Simulation summary

| Crystal | Space group | Method | Result |
|---|---|---|---|
| Zr<sub>3</sub>ZnO | Cmcm | DFT-r2SCAN | NN Zr–O separation 2.28 Å; NN Zr–Zn separation 2.79 Å |
| TmMoO<sub>4</sub>Br | P-1 | DFT-r2SCAN | electron occupation of the 4p subshell per bromine atom 5.4; mean energy of the filled bromine 4p states measured from the valence band edge -1.32 eV |
| Ag<sub>2</sub>Au<sub>3</sub>Ga | C2/c | DFT-r2SCAN | mean Bader basin volume V<sub>Bader</sub> of Ag 16.1 Å3; mean Bader basin volume V<sub>Bader</sub> of Au 19.7 Å3; mean Bader basin volume V<sub>Bader</sub> of Ga 12.7 Å3 |
| VCl<sub>3</sub> (vanadium(III) chloride) | P-1 | r²SCAN+U+rVV10 | C<sub>11</sub> 62.2 GPa; C<sub>12</sub> 21.0 GPa; C<sub>13</sub> 4.7 GPa; C<sub>22</sub> 62.0 GPa; C<sub>23</sub> 5.3 GPa; C<sub>33</sub> 25.7 GPa |
| LaNiZnGa<sub>2</sub> | Imm2 | DFT-r2SCAN | plasma energy ħω_p 4.73 eV; RMS Fermi velocity 5.34 ×10⁵ m/s; bulk resistivity × electron mean free path 12.4 ×10⁻¹⁶ Ω m²; lowest plasma frequency ω<sub>p</sub> 4.24 eV; maximum plasma frequency 5.02 eV; resistivity–mean free path product along the best axis 10.9 ×10⁻¹⁶ Ω m² |
| La2SbO2 | I4/mmm | DFT-r2SCAN | mean Bader basin volume V<sub>Bader</sub> of La 20.9 Å3; mean Bader basin volume V<sub>Bader</sub> of Sb 46.3 Å3; mean Bader basin volume V<sub>Bader</sub> of O 13.7 Å3 |
| V<sub>2</sub>Fe<sub>4</sub>GeSi | P4/mmm | DFT-r2SCAN | electric field gradient V<sub>zz</sub> at Fe -0.39 ×10²¹ V/m²; EFG asymmetry parameter η at the Fe site 0.47; electric field gradient V<sub>zz</sub> at Ge -0.57 ×10²¹ V/m²; EFG asymmetry parameter η at the Ge site 0.15; magnitude of e²qQ/h at the Ge site 2.71 MHz; highest ν<sub>NQR</sub>(Ge) 0.450 MHz |
| Ba3Ga3Si2 | Cmcm | DFT-r2SCAN | average QTAIM charge of Ba 1.16 e; average QTAIM charge of Ga -0.50 e; average QTAIM charge of Si -1.00 e |